CdGaAlSeS2Te (P1); rVV10; directional harmonic mean hole mass ⟨1/m$_{h}$*⟩⁻¹ 0.348 m_0
Mg$_{3}$BeSTe$_{3}$ (R3m); mBJ; directional harmonic mean hole mass ⟨1/m$_{h}$*⟩⁻¹ 0.694 m_0